Simulation summary

crystal & system & theory & remark & workfunction [eV] \\
\hline
In2Te3 & sheet & LDA & - & 5.5 \\
ZnO & sheet, on the lattice of NiO & LDA & - & 3.0 \\
Nb1 S4 Sn1 & free-standing 2D crystal & WC & doubtful & 5.6 \\
GeSc2Te4 & sheet & PBE & doubtful & 4.8 \\
ordered Hf$_{0.5}$Ti$_{0.5}$SeTe & free-standing 2D crystal, uniaxial ε = +1% along the shortest lattice translation & PBEsol & doubtful & 4.9 \\
NbWTe4 & sheet, +3% uniaxial strain along a shortest lattice vector & LDA & - & 5.2 \\
Mo1 Ta1 Te4 & free-standing 2D crystal & PBE & - & 5.0 \\
Se8 Ti1 W1 Zr2 & free-standing 2D crystal & LDA & - & 5.3 \\
Mo1 Re1 S4 & free-standing 2D crystal & PBEsol & - & 4.5 \\
ordered Zr$_{0.5}$Ti$_{0.5}$SeTe & free-standing 2D crystal & HSE06 & doubtful: this k-mesh is coarse for a metal & 4.7 \\
HfZrSn2Se8 & sheet, +2.4% uniaxial strain in its plane, at right angles to a shortest lattice vector, other dimensions held & PBEsol & - & 5.8 \\
MoSeTe & sheet & PBE & - & 4.5 \\
Se4 Sn1 V1 & free-standing 2D crystal, isotropic in-plane strain of -0.75% & PW91 & - & 5.6 \\
Al1 I2 Pd5 & free-standing 2D crystal, +1.5% in-plane uniaxial strain perpendicular to the shortest lattice vector & PBEsol & - & 4.3 \\
Nb1 S1 Se1 & free-standing 2D crystal, isotropic in-plane strain of -0.5% & PBEsol & doubtful & 5.7 \\
Nb2MoReSeS7 & sheet & r2SCAN & doubtful & 5.6 \\
S4 Sn1 Ti1 & free-standing 2D crystal & AM05 & doubtful & 6.3 \\
Cu1 O2 Sn1 & free-standing 2D crystal, +0.8% in-plane uniaxial strain perpendicular to the shortest lattice vector & optB86b-vdW & doubtful & 5.5 \\
Re1 S3 Se1 W1 & free-standing 2D crystal, in-plane uniaxial ε = +3%, ⊥ shortest lattice translation, other dimensions kept constant & rev-vdW-DF2 & doubtful: the cell may not be fully relaxed & 4.2 \\
Re$_2$S$_3$Se & freestanding sheet & r2SCAN & doubtful & 4.4 \\
ordered Hf$_{0.5}$Zr$_{0.5}$Se$_{0.5}$S$_{0.5}$Te & free-standing 2D crystal & WC & - & 5.0 \\
C1 Nb2 S2 & free-standing 2D crystal, +3% uniaxial strain along the shortest lattice vector, other dimensions fixed & LDA & - & 5.8 \\
TaS$_{2}$ (tantalum disulfide) & free-standing 2D crystal & PBE & - & 5.9 \\
Hf3 S2 Se2 Te2 & free-standing 2D crystal, isotropic in-plane strain of -1% & PBEsol & - & 4.9 \\